Formula	System	Functional	Vibrational frequency of P in the fixed host (lowest of three modes) [cm⁻¹]	Vibrational frequency of P in the fixed host (middle of three modes) [cm⁻¹]	Vibrational frequency of P in the fixed host (highest of three modes) [cm⁻¹]
P adsorbed on Cu(110)	1.8 P/nm², most stable site	rev-vdW-DF2	174	240	259